Al1 Ga1 S1 Se1 Te1 (Cc), 1 + 1 superlattice / r2SCAN meta-GGA / formation energy -0.8 eV per atom